Computed values

[LAK] In6GaBi in P4/mmm: density of states within about 0.2 eV of the Fermi energy = 0.443 states/eV per atom
[DFT-r2SCAN] TiPt in R3̄m: density of states within about 0.2 eV of the Fermi energy = 1.256 states/eV per atom, average Fermi velocity = 3.306 10⁵ m/s, energy relative to the Pmma phase = 395.3 meV/atom